Computed values

With RPBE on r2SCAN geometries, we obtain for the recoil ejection of Br from the surface of aminated monoclinic HfO2(001), with 3.8 bridging NH2 and 3.8 bridging OH per nm², then modified (NH2 replaced by Br: 0.9 per nm²) (1.06 nm² slab at 0 K, Br launched along the outward normal from 0.19 Å below the top atom, 1 bond to substrate Hf) (remark: not checked against measurements) a ΔE for removal of neutral Br to infinity (all atoms frozen) of 4.52 eV. With r2SCAN+rVV10 on r2SCAN geometries, we obtain for the recoil ejection of N from the surface of initially bare Cu(111), then modified (added N: 18.2 per nm²) (kick along the outward normal to the N atom, which has 4 N-Cu bonds to the surface and is outermost, 0.66 nm² cell at 0 K) (remark: the same calculation in r2SCAN missed its lab check on differences between elements' cohesive energies) a ΔE for removal of neutral N to infinity (all atoms frozen) of 5.73 eV. With r2SCAN+rVV10 on r2SCAN geometries, we obtain for the recoil ejection of O from the surface of fluorinated (-111) facet of m-ZrO2 carrying 18.0 F per nm² (θ = 25° from the outward normal, φ random over open azimuths, O with 3 O-Zr surface bonds sitting 1.89 Å beneath the highest atom, 1.33 nm² cell, T = 0 K) (remark: not checked against measurements) a ΔE for removal of neutral O to infinity (all atoms frozen) of 9.62 eV. Calculations on the recoil ejection of O from the surface of initially clean TiN(100) surface with O added to a coverage of 22.4 × 10¹⁴ cm⁻² (O recoil perpendicular to and away from the surface, outermost site, 2 O–Ti surface bonds, cell area 0.71 nm², 0 K) with RPBE on r2SCAN geometries (remark: not checked against measurements) yield a ΔE for removal of neutral O to infinity (all atoms frozen) of 8.25 eV. Calculations on the recoil ejection of MoF from the surface of molybdenum (110) (clean starting surface, added fluorine coverage 1.2 nm⁻²) (kick along the outward normal to the group MoF as a whole with ligands that it shared with its neighbours, which has 10 Mo-Mo and 2 F-Mo bonds to the surface and whose Mo lies 1.48 Å below the highest atom, 0.84 nm² cell at 0 K) with r2SCAN+rVV10 on r2SCAN geometries (remark: the same calculation in r2SCAN missed its lab check on differences between elements' cohesive energies) yield a rigid separation energy of neutral MoF from the surface (no atoms relaxed) of 9.09 eV. Calculations on the recoil ejection of F from the surface of fluorinated α-Al2O3(0001) (5.1 terminal + 5.1 bridging F nm⁻²) (fluorine at a depth of 2.33 Å from the slab's highest atom, attached through 3 F–Al bonds, recoiling perpendicularly outward, 0 K, 1.37 nm² cell) with PBEsol on r2SCAN geometries (remark: not checked against measurements) yield a ΔE for removal of neutral F to infinity (all atoms frozen) of 7.97 eV. Calculations on the recoil ejection of H from the surface of tungsten (110) (clean starting surface, added hydrogen coverage 10.6 nm⁻²) (H recoil perpendicular to and away from the surface, outermost site, 3 H–W surface bonds, cell area 0.85 nm², 0 K) with r2SCAN (remark: this method missed its lab check on differences between elements' cohesive energies) yield a ΔE for removal of neutral H to infinity (all atoms frozen) of 3.24 eV. With r2SCAN, we obtain for the recoil ejection of F from the surface of fluorinated bixbyite In2O3(111), with 10.1 F per nm² (kick along the outward normal to the F atom, which has 1 F-In bond to the surface and is outermost, 1.78 nm² cell at 0 K) (remark: not checked against measurements) a ΔE for removal of neutral F to infinity (all atoms frozen) of 4.31 eV. With HSE06 on r2SCAN geometries, we obtain for the recoil ejection of S from the surface of bare zinc-blende ZnS(110) (kick along the outward normal to the S atom, which has 4 S-Zn bonds to the surface and lies 2.05 Å below the highest atom, 1.22 nm² cell at 0 K) (remark: not checked against measurements) a ΔE for removal of neutral S to infinity (all atoms frozen) of 7.04 eV. Calculations on the recoil ejection of Ru from the surface of initially bare Ru(0001), then modified (added O: 5.3 per nm²) (kick along the outward normal to the Ru atom, which has 9 Ru-Ru and 2 Ru-O bonds to the surface and lies 1.21 Å below the highest atom, 0.76 nm² cell at 0 K) with PBEsol on r2SCAN geometries (remark: the same calculation in r2SCAN missed its lab check on differences between elements' cohesive energies) yield a ΔE for removal of neutral Ru to infinity (all atoms frozen) of 10.41 eV. With RPBE on r2SCAN geometries, we obtain for the recoil ejection of SiF from the surface of bare p(2×2) buckled-dimer (100) surface of silicon modified by adding 5.1 fluorine atoms per square nanometer (1.18 nm² cell, 0 K, initial velocity along the outward normal given to the whole SiF unit, which is anchored by 3 Si-Si bonds and whose Si sits 1.51 Å below the top atom) (remark: the same calculation in r2SCAN missed its lab check on differences between elements' cohesive energies) a rigid separation energy of neutral SiF from the surface (no atoms relaxed) of 5.35 eV. Calculations on the recoil ejection of SiO2(OH)2 from the surface of Si0.5Ge0.5(100) (2×1), H-capped on every dimer atom, with 13.1 nm⁻² of extra O added (kick along the outward normal to the group SiO2(OH)2 as a whole with ligands that it shared with its neighbours, which has 1 O-Ge and 1 O-Si bonds to the surface and whose Si lies 1.80 Å below the highest atom, 1.22 nm² cell at 0 K) with HSE06 on r2SCAN geometries (remark: not checked against measurements) yield a rigid separation energy of neutral SiO2(OH)2 from the surface (no atoms relaxed) of 10.21 eV.